According to DFT-r2SCAN, Al-site Co in Ag2Al2Se3Te (C2) (25% Co substitution) has a unit cell dimension a of 12.70 angstrom, a b-axis length of 5.994 angstrom, a cell length c of 6.058 angstrom, a ⟨dNN⟩ (dopant site, 4-fold coordination) of 2.419 angstrom and a per-atom volume change ΔV/V0 of -1.522 %.
According to DFT-PBEsol, the (101) surface of Sc3Zn2In (P4/mmm) (9.5 Å film) has a workfunction of 3.63 eV.
According to r2SCAN+SOC, the KSrSb (10-10) surface (P63/mmc) (10.0 Å thick) has a valence band maximum below the vacuum level of 3.65 eV.
At the EV93 level, Te-site Cl in rocksalt SnTe (1 of 16 replaced) shows a calculated E_gap (HOMO-LUMO) of 0.000 eV.
According to DFT-HSE06, the (110) surface of Y3Cu (P4/mmm) (4.9 Å film) has a density of states within about 0.2 eV of the Fermi energy of 1.092 states/eV per atom.
According to DFT-HSE06, Co-site Rh in TaIrCo4 (F-43m) (1 of 16 replaced) (remark: doubtful: the cells may be in different spin or electronic states, so their differences needn't come from the stated change) has a density of states within about 0.4 eV of the Fermi energy of 0.363 states/eV per atom and a spin polarization P close to the Fermi level of -30.70 %.
At the DFT-r2SCAN level, a neutral Ga-on-Mg antisite in Mg3Y3Cu2Ga (P31m) (periodic cell with 27 atoms) shows a density of states within about 0.4 eV of the Fermi energy of 0.625 states/eV per atom.
At the DFT-HSE06 level, the Rb2Cd2OSe2 (010) surface (C2/m) (10.6 Å thick) shows an E_vac − E_CBM of 2.71 eV.
According to TASK, CaCoGa4 (Cmcm) has a density of states within about 0.4 eV of the Fermi energy of 0.453 states/eV per atom.
According to r2SCAN+D3(BJ)-ATM, a sheet of La2GeI2 (R-3m) (3 layers) has a valence band maximum below the vacuum level of 5.06 eV.
At the PET-OMat-S (machine-learned potential) level, Sr-site La in cubic SrTiO3 (1 of 8 replaced) shows a substitution energy of -1.36 eV.
According to MACE-MPA-0 (machine-learned potential), Al5P2AsSb2 (R3m) has a lowest zone-center optical phonon frequency (negative if imaginary) of 45.53 1/cm.
At the DFT-PBEsol level, the (001) surface of Co2Pd6Ni (Fmmm) (11.4 Å film) shows a calculated energy band gap of 0.00 eV.
According to MACE-MPA-0 (machine-learned potential), CuNi5Se8 (F-43m) has a formation energy per atom of -0.29 eV per atom.
At the r2SCAN+D3(BJ) level, Ga-site Zn (site 3 of 4) in CdGa5Al5O16 (Cm) (1 of 5 replaced) shows a net spin magnetization integrated over the cell of 1 Bohr magnetons and a max. atomic spin moment ms of 0.214 Bohr magnetons.
At the r2SCAN+rVV10 level, S-site Br (site 1 of 3) in HfPt2S3Se3 (P3m1) (1 of 12 replaced) (remark: doubtful: the cell isn't fully relaxed) shows a net spin magnetization integrated over the cell of 1 Bohr magnetons and a max. atomic spin moment ms of 0.154 Bohr magnetons.
According to mTASK, SrTe3 (P-421m) has an absorption edge at α = 10 μm⁻¹ of 2.073 eV, a reflectance at 589 nm of 37.89 %, a refractive index at a wavelength of 589 nm of 4.124, an extinction coefficient k at 589 nm of 0.551, a refractive index at a wavelength of 193 nm of 1.793 and an extinction coefficient k at 193 nm of 1.630.
According to DFT-HSE06, the Zr2Te (100) surface (C2/m) (7.6 Å thick) has a density of states within about 0.2 eV of the Fermi energy of 0.778 states/eV per atom.
According to r2SCAN+D3(BJ), the (100) surface of ScPd5Ag2 (I4/mmm) (4.0 Å film) has a workfunction of 4.51 eV.
According to AM05, Te-site Sb (site 2 of 2) in SrAl2Te4 (Cccm) (1 of 24 replaced) has a calculated width of the largest electronic gap close to EF of 1.078 eV and a calculated E_gap (HOMO-LUMO) of 0.000 eV.
At the OFR2 level, Sc-site Hf in Sc3Ir2Ga3 (P31m) (1 of 9 replaced) (remark: doubtful: it includes the strain energy of another functional's geometry) shows a substitution energy of 0.00 eV.
At the EAM (force field) level, Ti3Fe2Al (P4/mmm) (remark: doubtful: it relaxed to a cell whose proportions differ from the given one's by over 8%) shows a volume per atom of 15.3 Å^3/atom.
According to SCAN+rVV10, the (10-10) surface of Y3Rh2PdIn3 (P-62m) (6.5 Å film) (remark: doubtful: it includes the strain energy of another functional's geometry) has a γ_surf of 1.55 J m-2.
According to r2SCAN+rVV10, Si-site Sn (next to 4 Ge, 1 Mo, 1 Si and 4 W) in WMoGeSi3 (P4mm) (1 of 12 replaced) has a substitution energy of 1.82 eV.
According to DFT-r2SCAN, CrAl12 (Im-3) has a calculated energy band gap of 0.00 eV.
According to B3PW91, Te-site As (next to 2 Mg and 2 Zn) in MgZn3S2Te2 (Pm) (12.5% As substitution) (remark: doubtful) has a calculated width of the largest electronic gap close to EF of 1.005 eV, a net spin magnetization integrated over the cell of 0.500 Bohr magnetons and a max. atomic spin moment ms of 0.171 Bohr magnetons.
At the DFT (LDA) level, the Mg4SnSb (101) surface (P4/mmm) (11.8 Å thick) shows a workfunction of 3.08 eV.
At the HSE12s level, the Sc5Se4S (010) surface (Immm) (5.3 Å thick) (remark: doubtful: it includes the strain energy of another functional's geometry) shows a γ_surf of 0.32 J m-2.
According to BEEF-vdW, HfZr2In (P4/mmm) has a volume per atom of 22.3 Å^3/atom.
At the BEEF-vdW level, the Fr2PdBr6 (111) surface (Fm-3m) (6.2 Å thick) shows an E_vac − E_CBM of 5.09 eV.
At the r2SCAN+SOC level, a neutral La vacancy (14-fold site) in La5Al2Sn (I4/mcm) (32-atom supercell, referenced to the pure elements) shows a formation energy of 1.85 eV.
At the r2SCAN+SOC level, Ti-site Nb (15-fold site) in Ti3Pt2Si3 (Cmcm) (1 of 18 replaced) shows a density of states within about 0.4 eV of the Fermi energy of 0.538 states/eV per atom.